Simulation summary

V8Sn, film with its surfaces parallel to the (101) planes, about 12 Å thick ({310} on the underlying cubic axes), with Ge for the outermost Sn by r2SCAN -> theoretical Eg 0.00 eV
Hf2Co3Ge, (10-10) film, about 9 Å thick (on the ordered crystal's own axes), with Cu for the outermost Co by HISS -> theoretical Eg 0.00 eV
K2LiInAs2 [Cmce], (110) surface plane, 4.9 Å film by r2SCAN -> theoretical Eg 0.84 eV
MgV4S8 [F-43m] by PBEsol -> theoretical Eg 0.00 eV
TaMo2C [P6_3/mmc], (11-20) surface plane, 7.5 Å film by r2SCAN -> theoretical Eg 0.00 eV
rock-salt GaTe [Fm-3m], (001) surface, 8.7 Å film by HSE06 -> theoretical Eg 0.00 eV [observed: bulk GaTe (layered, C2/m): band gap = 1.66 eV (300 K)]
Ba4P2O [Cmce], (110) surface plane, 13.0 Å film by HSE06 -> theoretical Eg 1.40 eV
Lu2Ni2In, (100) film, about 7 Å thick, with Sc for the outermost Lu by HSE06 -> theoretical Eg 0.00 eV
In2PSb, (110) film, about 9 Å thick, with N for the outermost P by PBEsol -> theoretical Eg 0.50 eV
Fe2Pd6Au [Fmmm], (001) surface plane, 11.7 Å film by PBEsol -> theoretical Eg 0.00 eV
LaCrAs2 [R-3m], (11-20) surface plane, 8.0 Å film by HSE06 -> theoretical Eg 0.00 eV
AuInBi [P63mc] by MGGAC -> theoretical Eg 0.00 eV
Dy2Pd2Cd [P4/mbm], (100) surface, 3.8 Å film by PBEsol -> theoretical Eg 0.00 eV
CuAl2PSe2 [F222] by PBEsol (remark: doubtful: it relaxed to a cell whose proportions differ from the given one's by over 8%) -> theoretical Eg 0.92 eV
Ru2Rh2NiAl5 [P4mm], (110) surface plane, 8.4 Å film by HSE06 -> theoretical Eg 0.00 eV
Ti2MoGe2 [P4/mbm], (100) surface plane, 13.2 Å film by HSE06 -> theoretical Eg 0.00 eV